Relaxed structures from a DFT study of CH3C(CH3)C(CH3)CH3 adsorbed on Al/Ru-terminated RuAl(110)

They can include metastable forms and reference structures, such as a clean host or a free molecule. Learned potentials proposed many of the starting structures, and made any amorphous part.

A slab (Al32C6H12Ru32), relaxed in rev-vdW-DF2 with the first 32 atoms held:
82
Lattice="10.3674 0 0 -3.4558 9.7744 0 0 0 22.5" pbc="T T F"
Ru 0.864 1.222 6
Al 3.456 1.222 6
Ru 6.048 1.222 6
Al 8.639 1.222 6
Al 0 3.665 6
Ru 2.592 3.665 6
Al 5.184 3.665 6
Ru 7.776 3.665 6
Ru -0.864 6.109 6
Al 1.728 6.109 6
Ru 4.32 6.109 6
Al 6.912 6.109 6
Al -1.728 8.553 6
Ru 0.864 8.553 6
Al 3.456 8.553 6
Ru 6.048 8.553 6
Al 0 0 8.116
Ru 2.592 0 8.116
Al 5.184 0 8.116
Ru 7.776 0 8.116
Ru -0.864 2.444 8.116
Al 1.728 2.444 8.116
Ru 4.32 2.444 8.116
Al 6.912 2.444 8.116
Al -1.728 4.887 8.116
Ru 0.864 4.887 8.116
Al 3.456 4.887 8.116
Ru 6.048 4.887 8.116
Ru -2.592 7.331 8.116
Al 0 7.331 8.116
Ru 2.592 7.331 8.116
Al 5.184 7.331 8.116
Ru 0.846 1.235 10.205
Al 3.442 1.208 10.208
Ru 6.037 1.232 10.203
Al 0.007 3.675 10.228
Ru 2.599 3.66 10.213
Al 5.192 3.684 10.21
Ru 7.796 3.652 10.209
Ru -0.87 6.114 10.213
Al 1.721 6.099 10.228
Ru 4.3 6.122 10.209
Al 6.903 6.09 10.21
Ru 0.883 8.539 10.205
Ru 6.059 8.543 10.203
Al -1.714 8.566 10.208
Al 8.618 1.186 10.251
Al 3.477 8.588 10.251
Ru 2.592 0 12.308
Al 5.182 0.015 12.281
Al 1.706 2.439 12.345
Al 6.887 2.429 12.291
Ru 9.501 2.431 12.313
Ru 4.286 2.465 12.283
Ru 0.864 4.887 12.324
Al 3.454 4.905 12.34
Ru 6.048 4.887 12.312
Al 8.641 4.869 12.34
Ru -2.557 7.309 12.283
Al 0.023 7.335 12.345
Ru 2.594 7.343 12.313
Al 5.21 7.345 12.291
Al 6.913 9.759 12.281
Ru 7.775 -0.001 12.556
H 9.392 1.863 14.571
H 2.699 7.902 14.56
C 7.519 0.669 14.721
C 4.57 9.098 14.72
H 5.704 1.876 14.925
H 6.385 7.89 14.927
H 5.397 0.128 15.011
H 7.931 2.781 15.045
H 4.159 6.986 15.04
H 6.692 9.638 15.016
C 8.439 1.811 15.146
C 3.65 7.955 15.139
C 6.12 0.913 15.271
C 5.968 8.852 15.272
H 8.73 1.706 16.211
H 3.352 8.058 16.203
H 6.172 0.959 16.378
H 5.914 8.805 16.38

A slab (Al32C6H12Ru32), relaxed in rev-vdW-DF2 with the first 32 atoms held:
82
Lattice="10.3674 0 0 -3.4558 9.7744 0 0 0 22.5" pbc="T T F"
Ru 0.864 1.222 6
Al 3.456 1.222 6
Ru 6.048 1.222 6
Al 8.639 1.222 6
Al 0 3.665 6
Ru 2.592 3.665 6
Al 5.184 3.665 6
Ru 7.776 3.665 6
Ru -0.864 6.109 6
Al 1.728 6.109 6
Ru 4.32 6.109 6
Al 6.912 6.109 6
Al -1.728 8.553 6
Ru 0.864 8.553 6
Al 3.456 8.553 6
Ru 6.048 8.553 6
Al 0 0 8.116
Ru 2.592 0 8.116
Al 5.184 0 8.116
Ru 7.776 0 8.116
Ru -0.864 2.444 8.116
Al 1.728 2.444 8.116
Ru 4.32 2.444 8.116
Al 6.912 2.444 8.116
Al -1.728 4.887 8.116
Ru 0.864 4.887 8.116
Al 3.456 4.887 8.116
Ru 6.048 4.887 8.116
Ru -2.592 7.331 8.116
Al 0 7.331 8.116
Ru 2.592 7.331 8.116
Al 5.184 7.331 8.116
Ru 0.859 1.221 10.201
Al 3.461 1.225 10.207
Ru 6.057 1.214 10.204
Ru 2.583 3.673 10.204
Al 5.178 3.662 10.207
Ru 7.781 3.666 10.201
Ru -0.852 6.104 10.207
Al 1.724 6.104 10.232
Ru 4.316 6.112 10.213
Al 6.914 6.116 10.206
Al -1.73 8.546 10.206
Ru 0.868 8.55 10.213
Al 3.46 8.558 10.232
Ru 6.035 8.557 10.207
Al 8.649 1.24 10.258
Al -0.009 3.647 10.258
Al 0.021 0.01 12.288
Al 5.204 0.004 12.34
Ru 7.788 0.004 12.346
Al 1.73 2.425 12.271
Ru 4.319 2.443 12.298
Al 6.908 2.462 12.271
Ru 0.851 4.883 12.345
Al 3.436 4.883 12.34
Ru 6.02 4.903 12.286
Al 8.619 4.876 12.289
Ru -2.592 7.33 12.295
Al 0 7.316 12.343
Ru 2.591 7.33 12.306
Al 5.183 7.346 12.343
Ru -0.836 9.758 12.286
Ru -0.864 2.443 12.575
H 8.102 0.02 14.496
H 0.532 4.854 14.509
C 9.486 1.718 14.725
C -0.852 3.156 14.727
H 1.29 1.28 14.915
H 7.344 3.593 14.915
H 7.29 1.564 14.954
H 1.343 3.309 14.96
H 8.399 5.009 15.023
H -3.222 9.639 15.018
C 8.206 0.979 15.082
C 0.428 3.894 15.091
C 0.31 0.936 15.271
C 8.323 3.937 15.273
H 8.236 0.63 16.134
H 0.396 4.235 16.146
H 0.304 1.004 16.377
H 8.326 3.866 16.379

A slab (Al32C6H12Ru32), relaxed in rev-vdW-DF2 with the first 32 atoms held:
82
Lattice="10.3674 0 0 -3.4558 9.7744 0 0 0 22.5" pbc="T T F"
Ru 0.864 1.222 6
Al 3.456 1.222 6
Ru 6.048 1.222 6
Al 8.639 1.222 6
Al 0 3.665 6
Ru 2.592 3.665 6
Al 5.184 3.665 6
Ru 7.776 3.665 6
Ru -0.864 6.109 6
Al 1.728 6.109 6
Ru 4.32 6.109 6
Al 6.912 6.109 6
Al -1.728 8.553 6
Ru 0.864 8.553 6
Al 3.456 8.553 6
Ru 6.048 8.553 6
Al 0 0 8.116
Ru 2.592 0 8.116
Al 5.184 0 8.116
Ru 7.776 0 8.116
Ru -0.864 2.444 8.116
Al 1.728 2.444 8.116
Ru 4.32 2.444 8.116
Al 6.912 2.444 8.116
Al -1.728 4.887 8.116
Ru 0.864 4.887 8.116
Al 3.456 4.887 8.116
Ru 6.048 4.887 8.116
Ru -2.592 7.331 8.116
Al 0 7.331 8.116
Ru 2.592 7.331 8.116
Al 5.184 7.331 8.116
Ru 0.858 1.241 10.215
Al 3.456 1.226 10.218
Ru 6.065 1.218 10.214
Al -0.009 3.65 10.239
Ru 2.586 3.672 10.191
Al 5.18 3.668 10.2
Ru 7.785 3.65 10.214
Ru -0.862 6.116 10.194
Al 1.723 6.112 10.224
Ru 4.311 6.112 10.191
Al 6.908 6.108 10.218
Ru 0.858 8.548 10.194
Al -1.733 8.556 10.21
Al 3.467 8.567 10.239
Ru 6.028 8.552 10.215
Al 8.646 1.217 10.313
Al -3.429 9.755 12.224
Al 5.152 0.032 12.271
Al 6.947 2.418 12.284
Al 1.772 2.461 12.29
Ru 4.339 2.486 12.295
Ru 0.839 4.891 12.297
Al 3.413 4.918 12.325
Ru 6.014 4.855 12.295
Al 8.599 4.906 12.271
Ru -2.572 7.322 12.307
Al 0.008 7.325 12.341
Al 5.182 7.284 12.29
Ru 2.579 7.353 12.297
Ru -0.849 9.759 12.307
Ru -0.789 2.425 12.614
Ru 4.362 9.71 12.614
H -1.039 3.538 13.993
H 3.23 9.572 13.993
C 8.877 0.133 14.577
C 9.745 1.361 14.578
H 1.364 0.382 14.688
H 7.007 8.361 14.688
C 7.434 0.217 14.889
C 9.184 2.692 14.889
H 1.35 2.107 15.097
H 5.375 7.799 15.097
C 0.772 1.176 15.179
H 7.018 1.193 15.153
H 8.124 2.759 15.153
C 6.061 8.654 15.18
H -0.569 3.245 15.617
H 3.662 9.227 15.616
H 0.692 0.916 16.252
H 6.278 8.816 16.252

A slab (Al32C6H12Ru32), relaxed in rev-vdW-DF2 with the first 32 atoms held:
82
Lattice="10.3674 0 0 -3.4558 9.7744 0 0 0 22.5" pbc="T T F"
Ru 0.864 1.222 6
Al 3.456 1.222 6
Ru 6.048 1.222 6
Al 8.639 1.222 6
Al 0 3.665 6
Ru 2.592 3.665 6
Al 5.184 3.665 6
Ru 7.776 3.665 6
Ru -0.864 6.109 6
Al 1.728 6.109 6
Ru 4.32 6.109 6
Al 6.912 6.109 6
Al -1.728 8.553 6
Ru 0.864 8.553 6
Al 3.456 8.553 6
Ru 6.048 8.553 6
Al 0 0 8.116
Ru 2.592 0 8.116
Al 5.184 0 8.116
Ru 7.776 0 8.116
Ru -0.864 2.444 8.116
Al 1.728 2.444 8.116
Ru 4.32 2.444 8.116
Al 6.912 2.444 8.116
Al -1.728 4.887 8.116
Ru 0.864 4.887 8.116
Al 3.456 4.887 8.116
Ru 6.048 4.887 8.116
Ru -2.592 7.331 8.116
Al 0 7.331 8.116
Ru 2.592 7.331 8.116
Al 5.184 7.331 8.116
Ru 0.865 1.22 10.211
Al 3.456 1.222 10.231
Ru 6.049 1.224 10.204
Al 8.639 1.22 10.218
Al 0.003 3.664 10.209
Ru 2.594 3.665 10.211
Al 5.182 3.665 10.218
Ru 7.778 3.669 10.205
Ru -0.867 6.106 10.205
Al 1.729 6.11 10.218
Ru 4.317 6.11 10.211
Al 6.909 6.111 10.209
Al -1.727 8.555 10.218
Ru 0.863 8.551 10.204
Al 3.455 8.553 10.231
Ru 6.046 8.554 10.211
Al 0 0 12.338
Al 5.184 0 12.302
Ru 7.788 0.009 12.33
Al 1.732 2.441 12.331
Al 6.915 2.448 12.307
Ru -0.859 2.456 12.299
Ru 4.324 2.459 12.329
Al -1.728 4.887 12.336
Ru 0.854 4.879 12.3
Al 3.455 4.888 12.337
Ru 6.057 4.896 12.3
Al -0.004 7.327 12.307
Ru 2.587 7.316 12.329
Al 5.179 7.334 12.331
Ru 7.771 7.319 12.299
Ru -0.876 9.767 12.33
H 2.743 0.151 14.493
H 4.252 2.269 14.494
H 2.655 7.516 14.495
H 4.167 9.632 14.492
C 7.14 0.132 15.479
C 4.631 0.403 15.514
C 4.679 1.902 15.476
C 2.231 7.885 15.478
C 2.279 9.384 15.513
C -0.23 9.655 15.481
H 7.242 1.214 15.597
H 5.675 2.342 15.58
H 1.235 7.445 15.585
H -0.332 8.573 15.604
H 2.592 0.385 16.23
H 4.012 2.345 16.234
H 2.899 7.443 16.235
H 4.318 9.404 16.229
